Simulation summary

amorphous SiO2, one Ar atom, at one cell's lowest site, centred 3.28 Å from the nearest atom of the undisturbed glass, closest contact Ar to O 3.30 Å, at rest by r²SCAN+rVV10 (remark: a learned potential made the glass) → Ar Bader charge 0.00 e, greatest distance moved by any atom of the glass 0.03 Å, strain energy of the glass network 0.00 eV
amorphous sp² network of BN, one Ar atom, site of lowest insertion energy in one supercell, nearest atom of the unperturbed glass 3.05 Å from its center, tightest contact Ar–B 3.09 Å, thermal motion neglected by r²SCAN+rVV10 (remark: the glass is a bond-switching model) → Ar Bader charge -0.02 e, greatest distance moved by any atom of the glass 0.05 Å, strain energy of the glass network 0.01 eV